Calculations on Ta4Co6Rh5Ir (I-4m2, no. 119) with DFT (r2SCAN) yield a V/N of 13.4 Å3/atom. In experiments on CaSe (Fm-3m), the formation enthalpy is -368.4 kJ/mol. Calculations on CaSe (R-3m, no. 166) with DFT (r2SCAN) yield a ΔE_f of -2.26 eV/atom. Calculations on SmAg7Mn7ScF48 (P1, no. 1) with DFT (r2SCAN) yield a ρ of 4.43 g/cm³ and an energy relative to competing phases of 28 meV per atom. Calculations on La11Ni8Sb11 (C2) with r2SCAN+rVV10 yield a ρ of 7.19 g/cm³, an energy relative to competing phases of 42 meV per atom and an E_coh per atom of 4.96 eV/atom. Calculations on LaBe2PN4 (P3121) with DFT (r2SCAN) yield a total magnetic moment per atom of 0.00 μB per atom. With RPBE, we obtain for Y2Sc2SnSiO (100) (C2/m, no. 12) a DFT-RPBE adsorption energy E_ads of H of -0.69 eV, a ΔE_NH2* (RPBE) of -1.51 eV and a relative adsorption energy E_ad(H) − E_ad(NH2) at the RPBE level of 0.82 eV. With DFT (r2SCAN), we obtain for MoReIr2 (Pmm2, no. 25) a ρ of 19.10 g/cm³, an energy relative to competing phases of 7 meV per atom, an E_coh per atom of 7.21 eV/atom and an electronic DOS g(E_F) of 0.45 per eV per atom. In experiments on ZnS (F-43m), the band gap is 3.6 eV (sphalerite) and the density is 4.09 g/cm³ (α, cubic, 293 K). With HSE06+D3, we obtain for zinc-blende ZnS a calculated minimum direct band gap of 3.46 eV, a ρ of 4.20 g/cm³ and an energy relative to competing phases of -541 meV per atom. With DFT (r2SCAN), we obtain for NbFeSn (F-43m, no. 216) a V/N of 18.3 Å3/atom. Calculations on Cd12Zn4OTe15 (R3m, no. 160) with HSEsol yield a ρ of 5.96 g/cm³ and an energy relative to competing phases of 64 meV per atom. Calculations on K3TlNbO3F3 (Amm2, no. 38) with r2SCAN+rVV10 yield a ΔE_f of -2.69 eV/atom. Calculations on Sr6Zr3O10S2 (100) (P2_1/c, no. 14) with DFT (r2SCAN) yield a surface energy σ of 0.38 J/m². Calculations on Ca5Ge2HI (I4/mcm, no. 140) (face: (0 0 1)) with r2SCAN, with faces that a learned potential relaxed and DFT didn't yield a 5 nm particle formation energy from slabs optimized with a machine learning potential rather than DFT of -0.699 eV/atom. With DFT (r2SCAN), we obtain for TlOsO4 (I4_1/a, no. 88) a total magnetic moment per atom of 0.00 μB per atom. Calculations on L11 PtAg (R-3m) with DFT (r2SCAN) yield a V/N of 16.0 Å3/atom. Calculations on CuBSe2 (Pna2_1, no. 33) with r2SCAN+rVV10 yield a calculated E_g of 1.84 eV.